DFT results

O-site N with added F close to the a-SiO2/a-InGaZnO4 interface, 1.3 Å into the a-InGaZnO4 from interface 1 / TASK (remark: one site in one model; a metastable level in HSE06; the glass itself may hold the carrier; includes a wider rearrangement of the stack; an unsure charge correction; its depth differs with its charge; the same calculation in HSE06 missed its lab check) / transition level above valence band of amorphous InGaZnO4 (+3/+2) 0.65 eV / transition level above valence band of amorphous InGaZnO4 (+2/+1) 2.08 eV / transition level above valence band of amorphous InGaZnO4 (+1/0) 2.16 eV